Simulation summary

a short-circuited TiN(111)/Al$_{0.67}$Sc$_{0.33}$N(0001)/TiN(111) capacitor with a wurtzite film and Ti-terminated electrodes (8 cation planes thick, ordered alloy with zigzag chains of the rarer cation, at -2% biaxial strain, rock-salt TiN strained to fit the film, abrupt single-domain model) was studied in r2SCAN+rVV10 (remark: not checked against measurements; the electrode is strained by up to 7.5%), where its P$_z$(mid-film structure) − P$_z$(layered hexagonal) at zero field equals 124.5 μC/cm2, its electric displacement field at the center of the film equals 127.8 μC/cm2 and its out-of-plane lattice strain in the center of the film relative to bulk under the same in-plane strain equals 0.5 %.